{"compound": "ScPdCuGe₂", "space_group": "I4̄m2", "system": "(001) biaxial strain, ε_∥ = -3.6%, ε_⊥ = 0", "method": "r2SCAN", "D(E) averaged from about 0.2 eV below to about 0.2 eV above E_F [states/eV per atom]": 0.332, "E_strained − E_unstrained [meV per atom]": 36.98, "average in-plane stress (tensile positive) [GPa]": -10.96}
{"compound": "chalcopyrite MgGeP₂", "method": "HSE06", "lowest zone-center optical phonon frequency (negative if imaginary) [cm⁻¹]": 115.0}
{"compound": "PbVO₂H", "space_group": "P4/mmm", "method": "WC", "remark": "not the ground state", "D(E) averaged from about 0.2 eV below to about 0.2 eV above E_F [states/eV per atom]": 0.491, "spin polarisation near the Fermi level [%]": 64.12, "maximum local spin moment [μB]": 1.362}
{"compound": "Zn₄SeS₂Te", "space_group": "Pmm2", "method": "BEEF-vdW", "remark": "doubtful: it relaxed to a cell whose proportions differ from the given one's by over 8%", "K_0 [GPa]": 14}